First-principles data

1. Ba6AgS5 (C2/m): r²SCAN+rVV10 E_form -2.00 eV per atom
2. Ga₄GeSb₂Se (#121): r²SCAN+rVV10 E_form -0.25 eV per atom
3. ZrVSi (#62): r2SCAN E_form -0.78 eV per atom
4. La₄IrO₇ (#12): r2SCAN E_form -3.15 eV per atom
5. Cu₂Ge₂Se₃ (#199): r²SCAN+rVV10 E_form -0.12 eV per atom
6. Tl₂₃Hg(P₂O₇)₆ (#143): r2SCAN E_form -1.76 eV per atom
7. Ca₁₅Ge₁₇O₄₈ (#1): r2SCAN E_form -2.46 eV per atom
8. Hf₄Au₃AlN₂ (#164): r2SCAN E_form -0.98 eV per atom
9. Ba₃ScHfZrO₈F (#99): HSE06 E_form -3.47 eV per atom
10. Na₃Cu₂₆ (#123): r²SCAN+rVV10 E_form 0.05 eV per atom
11. CuZr₂(AsO₄)₃ (#167): r2SCAN E_form -2.04 eV per atom
12. Li7CuHf4O12 (P2): r2SCAN E_form -2.85 eV per atom
13. Na₂La₂AlV₂O₁₀ (#139): r2SCAN E_form -3.03 eV per atom
14. Cu2InGaS4 (I-4): r²SCAN+rVV10 E_form -0.67 eV per atom
15. Ca₄SiTe₂ (#62): r2SCAN E_form -1.21 eV per atom
16. MgRhAl (#44): PBEsol E_form -0.59 eV per atom
17. ScCoGa (#62): r2SCAN E_form -0.44 eV per atom
18. Ca2Ta8C9 (R-3m): r2SCAN E_form -0.56 eV per atom
19. Na₄GaVN₄ (#5): r2SCAN E_form -0.54 eV per atom
20. Zn₂TeS (#8): r2SCAN E_form -0.72 eV per atom
21. Nb₃S₅ (#86): r2SCAN E_form -1.16 eV per atom
22. Zn2AsI (I-42d): r²SCAN+rVV10 E_form -0.38 eV per atom
23. MgSi4C4O (P3m1): PBEsol E_form -0.74 eV per atom
24. cadmium(II) telluride (CdTe) (#61): r²SCAN+rVV10 E_form -0.46 eV per atom; vs experiment: CdTe (zincblende, F-43m): formation enthalpy -22.1 kcal/mol, or -0.479 eV/atom